At the TPSS level, monoclinic SnGe₂O₆ [C2] (remark: doubtful: it includes the strain energy of another functional's geometry) shows an energy of mixing from GeO2 and SnO2 in the P3221 structure of -10.39 meV/atom.